Simulation summary

LaTiO2N (space group I212121) by r2SCANh → calculated smallest direct band-gap energy Eg,dir 2.27 eV, calculated electronic band gap Eg with SOC included 2.23 eV, ρ 6.34 g cm⁻³, signed distance to the hull of all other phases (positive above) -12 meV per atom
Bi2PdBa3 (space group Pnma) by r2SCAN+rVV10 (remark: another defect is cheaper) → minimum site-exchange energy of two unlike atoms 1.92 eV
Ni4MgCe (space group F-43m) by DFT-r2SCAN → magnetization M 0.00 Bohr magnetons per atom
Zr3C2 (space group R-3m), (0001) slab by the study of adsorption in HSE06 (starting from r2SCAN's structures) → energy of hydrogen adsorption with the Heyd–Scuseria–Ernzerhof (HSE06) functional -1.33 eV, energy of chlorine adsorption with the Heyd–Scuseria–Ernzerhof (HSE06) functional -3.00 eV, hydrogen adsorption energy minus chlorine adsorption energy with the HSE06 hybrid functional 1.67 eV
W2Sr3O9 (space group C2/c), N at an interstitial site by DFT-r2SCAN → N–host binding energy for a single guest atom -3.73 eV, lattice volume expansion due to a single nitrogen interstitial 18.0 Å3, ΔM_tot of the cell on adding one N atom 1 μ_B
TlTe2 (space group Cmcm) by r2SCAN+rVV10 → volume per atom 36.3 A^3/atom
Pd16B3 (space group C2/c), interstitial S by DFT-r2SCAN → S–host binding energy for a single guest atom -0.65 eV, lattice volume expansion due to a single sulfur interstitial 18.9 Å3, ΔM_tot of the cell on adding one S atom 0.00 μ_B
MnSi17N24 (space group Pm) by DFT-r2SCAN → volume per atom 10.5 A^3/atom
Th5NiBi3 (space group P63/mcm), (11-20) surface, no spin by DFT-r2SCAN → workfunction 3.56 eV
β-Ta2N, non-spin-polarized by DFT-r2SCAN → ρ 15.67 g cm⁻³, cohesive energy per atom 7.94 eV/atom, electronic DOS g(EF) 0.293 per eV per atom; vs lab value: Ta2N (P63/mmc): density 15.6 g/cm³ (300 K, bulk material), cohesive energy 7.98 eV per atom (atomization enthalpy at 298 K, thermochemical cycle)
SnVRh2 (space group I4/mmm), (112) slab by DFT-r2SCAN → surface formation energy 1.53 J/m²
Y2SiTe (space group R-3m) by r2SCAN+rVV10 → formation energy from the elements -1.31 eV/atom
chalcopyrite SnZnAs2 (space group I-42d) by DFT-r2SCAN → ρ 5.48 g cm⁻³, signed distance to the hull of all other phases (positive above) -93 meV per atom, cohesive energy per atom 2.88 eV/atom; vs lab value: density 5.53 g/cm³ (chalcopyrite, pycnometric)
PdLaSr (space group Cmcm), (010) slab by RPA, on RPBE's structures → RPA adsorption energy of CO -1.26 eV
FePd7 (space group I4/mmm), (001) surface by DFT-r2SCAN → surface formation energy 1.70 J/m²
cementite-type Co3C by DFT-r2SCAN → ρ 8.69 g cm⁻³, signed distance to the hull of all other phases (positive above) 234 meV per atom, cohesive energy per atom 5.21 eV/atom, electronic DOS g(EF) 0.82 per eV per atom; vs lab value: density 8.4 g/cm³
In3Ag3Mg (space group R3m) by DFT-r2SCAN → formation energy from the elements -0.07 eV/atom
RhCuBe2 (space group P4/mmm) by DFT-r2SCAN → modulus of rigidity 100 GPa, E-modulus 255 GPa
ScCuBaSe3 (space group Cmcm) by DFT-HSE06 → calculated smallest direct band-gap energy Eg,dir 1.74 eV, calculated electronic band gap Eg with SOC included 1.34 eV
Ca3Cu4Sn4 (space group Immm) by DFT-r2SCAN → volume per atom 21.4 A^3/atom
half-Heusler LiBeSb (space group F-43m) by HSE06+D3 → magnetization M 0.00 Bohr magnetons per atom
Be12Fe (space group I4/mmm) by DFT-r2SCAN → magnetization M 0.00 Bohr magnetons per atom
CuPrGe2 (space group Cmcm), (001) slab by r2SCAN+rVV10 → surface formation energy 1.15 J/m²
Sn4CoV (space group I422) by DFT-r2SCAN → maximum on-site magnetic moment 1.64 μ_B, magnetization 0.00 T, unsigned degree of spin polarisation at EF 0.00 %, energy advantage of parallel spin alignment over the best alternative arrangement -17 meV per magnetic atom